First-principles data

Task: estimate the DFT (PBEsol) result for Ti₃MoRh [Cmcm, no. 63].
Answer: density of states within about 0.2 eV of the Fermi level 0.951 states/eV per atom, shear modulus (Hill average) 75.16 GPa, Young's modulus (Hill average) 197.2 GPa, Poisson's ratio (Hill average) 0.312, longitudinal speed of sound in a polycrystal 6.026 km/s and transverse speed of sound in a polycrystal 3.149 km/s

Task: estimate the AM05 result for the Mg₂Cd₃S₃Se₂ (100) surface [Imm2, no. 44] (8.3 Å thick layer).
Answer: surface energy 0.4 J/m2

Q: What does hybrid DFT (HSE06) give for V [Im-3m]?
A: The density of states within about 0.4 eV of the Fermi level is 1.300 states/eV per atom.

Task: estimate the DFT (r2SCAN) result for Mo₄CP [I422, no. 97].
Answer: volume 13 Å³/atom

Task: estimate the hybrid DFT (HSE06) result for a neutral vacancy on the Ni sublattice (V_Ni) (5-fold site) in La₂Ni₃Zn₅ [P4̄m2, no. 115] (30-atom simulation cell, with respect to the elemental phases) (remark: doubtful: it includes the strain energy of another functional's geometry).
Answer: defect formation energy 0.7 eV

Q: What does PET-OMAD-S (machine-learned potential) give for Ti₁₀Sn₇ [P3̄1m, no. 162]?
A: The bulk modulus is 104 GPa.

Task: estimate the r2SCAN+D3(BJ)-ATM+SOC result for the SrAu₃Si₂ (100) surface [C2/m, no. 12] (14.6 Å thick layer) (remark: doubtful: it includes the strain energy of another functional's geometry).
Answer: surface energy 1.1 J/m2

Task: estimate the optB88-vdW result for a neutral vacancy on the Sc sublattice (V_Sc) in C14 Laves phase ScTc₂ [P6₃/mmc, no. 194] (cell size N_atoms = 36).
Answer: density of states within about 0.4 eV of the Fermi level 0.933 states/eV per atom

Q: What does PBEsol+DMFT give for the RuNi₂Cu (112̄0) surface [R3m, no. 160] (3.8 Å thick layer)?
A: The largest lasting moment of a d shell in the paramagnet is 0.592 μB, the largest instantaneous moment of a d shell is 1.694 μB and the mass enhancement of the quasiparticles is 2.256.

Q: What does HISS give for the (11-20) surface of Mg2SeTe [P3m1] (6.6 Å film)?
A: The electron affinity is 2.9 eV.

Q: What does PET-OMat-S (machine-learned potential) give for LaNi2SbN [Cmcm]?
A: The energy of formation is -0.7 eV/atom.

Task: estimate the DFT (r2SCAN) result for Pt incorporated on the Rh sublattice (Pt_Rh) in RhBO₃ [R3̄c, no. 167] (1/8 substitution) (remark: doubtful).
Answer: substitution energy 2.3 eV